Relaxed structures from a DFT study of the aqueous cleavage of the Al-O bond of Al(OH)2(H2O)-OSi(OH)3 (a cluster model of a silicate of Al) by H3PO4; 3 further explicit waters

They can include metastable forms and fragments. Learned potentials proposed many of the starting structures.

An intermediate (1 Al, 16 H, 14 O, 1 P and 1 Si atoms, singlet), relaxed in B3LYP-D4 in a continuum of water:
33
pbc="F F F"
O -0.711 -0.751 3.98
Si -0.21 -0.852 2.42
O -1.054 -2.081 1.642
O 1.357 -1.307 2.564
O -0.447 0.464 1.559
Al -0.066 1.134 -0.077
O -0.25 2.952 0.685
O 0.238 2.058 -1.77
O 1.875 1.264 0.29
O 1.748 -1.775 -2.435
P 1.236 -1.566 -1.034
O 2.314 -1.293 0.02
O 0.178 -0.439 -0.969
O 0.444 -2.911 -0.625
O 1.476 0.661 -3.62
O -3.097 -1.117 0.052
O -1.958 1.181 -0.511
H -1.619 -0.461 4.152
H -1.222 -2.894 2.145
H 1.827 -1.371 1.692
H 0.393 3.649 0.472
H 0.706 1.519 -2.488
H 2.258 0.332 0.246
H 2.118 1.627 1.156
H 0.616 2.95 -1.796
H -0.122 -2.769 0.169
H -3.178 -1.678 -0.735
H 0.942 0.57 -4.424
H 1.583 -0.264 -3.266
H -0.35 2.954 1.652
H -2.406 -1.549 0.607
H -2.439 0.311 -0.335
H -2.18 1.452 -1.416

An intermediate (1 Al, 16 H, 14 O, 1 P and 1 Si atoms, singlet), relaxed in B3LYP-D4 in a continuum of water:
33
pbc="F F F"
O -0.719 3.764 -1.308
Si -0.253 2.786 -0.082
O 1.316 3.167 0.126
O -1.193 2.974 1.229
O -0.378 1.179 -0.477
Al -0.818 -0.378 0.647
O -2.042 0.545 1.617
O 0.495 0.127 2.009
O -1.477 -2.986 -2.205
O 1.209 -2.493 -2.298
P 1.335 -1.246 -1.469
O 1.03 0.072 -2.17
O 0.513 -1.342 -0.164
O 2.886 -1.069 -0.993
O -2.128 -0.935 -0.691
O 2.776 0.978 0.95
O -1.238 -2.051 1.613
H -1.668 3.868 -1.474
H 1.917 2.446 0.433
H -1.63 2.101 1.504
H -2.963 0.434 1.35
H 1.402 0.42 1.709
H -0.488 -2.92 -2.277
H -1.647 -3.827 -1.754
H 0.212 0.721 2.721
H 3.277 -1.881 -0.628
H 2.98 0.305 0.263
H -2.441 -0.236 -1.286
H -1.897 -1.73 -1.271
H 3.582 1.081 1.479
H 0.22 0.815 -1.278
H -0.527 -2.71 1.682
H -1.643 -1.976 2.493

An intermediate (1 Al, 16 H, 14 O, 1 P and 1 Si atoms, singlet), relaxed in B3LYP-D4 in a continuum of water:
33
pbc="F F F"
O 1.888 3.122 -1.96
Si 1.42 1.623 -1.494
O 2.279 1.105 -0.157
O 1.814 0.698 -2.786
O -0.104 1.52 -1.031
Al -1.141 0.438 -0.051
O -1.416 -0.774 -1.544
O -2.72 1.464 -0.541
O -0.973 1.506 1.561
O 1.488 -2.851 0.092
P 0.65 -2.162 1.147
O 1.343 -1.926 2.471
O 0.392 -0.609 0.538
O -0.779 -2.682 1.259
O -2.291 -0.726 0.94
O 0.27 0.32 3.53
O 0.865 -1.844 -2.288
H 1.74 3.858 -1.347
H 3.223 0.904 -0.251
H 1.555 -0.251 -2.704
H -2.111 -1.446 -1.462
H -2.681 1.973 -1.368
H -0.597 2.39 1.428
H -1.77 -1.608 1.148
H -3.602 1.058 -0.496
H -0.594 -1.242 -1.892
H 1.232 -0.08 0.452
H -2.645 -0.389 1.778
H 0.879 -2.531 -2.972
H 0.982 0.853 3.915
H 0.71 -0.508 3.187
H -0.465 1.079 2.33
H 1.16 -2.283 -1.433

The products' complex (1 Al, 16 H, 14 O, 1 P and 1 Si atoms, singlet), relaxed in B3LYP-D4 in a continuum of water:
33
pbc="F F F"
O 3.259 1.335 -0.993
Si 3.248 -0.283 -1.098
O 4.768 -0.631 -1.618
O 2.952 -1.103 0.261
O 2.103 -0.791 -2.197
Al -0.842 -0.888 0.32
O -1.911 -2.591 0.364
O 0.592 -1.736 1.022
O -0.382 -1.424 -1.505
O 1.014 2.654 -1.063
P -0.185 2.137 -0.31
O -0.379 3.069 1.023
O -1.526 2.235 -1.01
O 0.057 0.706 0.219
O -2.434 -0.085 -0.488
O -1.656 -0.547 2.051
O -2.372 1.909 2.577
H 2.384 1.832 -0.997
H 5.04 -1.561 -1.619
H 2 -1.343 0.553
H -2.065 -3.046 -0.48
H 0.523 -2.696 1.104
H -1.714 2.435 2.069
H 0.549 -1.201 -1.791
H -2.762 -2.58 0.832
H 0.443 3.196 1.527
H -2.242 0.888 -0.738
H -1.115 -0.839 2.802
H -3.269 -0.113 0.005
H -3.233 2.143 2.198
H -1.964 0.394 2.258
H -0.973 -1.115 -2.21
H 2.093 -0.361 -3.066

The reactants' complex (1 Al, 16 H, 14 O, 1 P and 1 Si atoms, singlet), relaxed in B3LYP-D4 in a continuum of water:
33
pbc="F F F"
O -1.846 2.534 0.655
Si -1.2 1.31 1.523
O -1.92 -0.137 1.053
O -1.635 1.668 3.061
O 0.355 1.084 1.306
Al 1.789 0.606 0.419
O 3.411 1.217 0.686
O 2.028 -0.891 1.688
O 1.554 -0.63 -0.941
O -0.022 -0.149 -2.94
P -1.235 0.638 -2.538
O -0.96 1.939 -1.816
O -2.072 0.883 -3.878
O -2.248 -0.247 -1.679
O 1.49 2.042 -0.877
O 1.07 -3.167 -0.433
O -0.27 -2.251 1.776
H -1.637 2.457 -0.31
H -2.079 -0.263 -0.702
H -1.317 1.099 3.777
H 3.962 0.747 1.324
H 2.754 -1.515 1.528
H 0.986 -0.412 -1.752
H 0.575 2.07 -1.294
H 1.204 -1.438 1.828
H 0.515 -3.557 -1.126
H -2.875 1.418 -3.76
H 2.135 2.141 -1.595
H 1.41 -1.607 -0.748
H -2.846 -0.272 1.315
H 0.474 -3.036 0.34
H -0.597 -2.704 2.567
H -0.948 -1.575 1.54
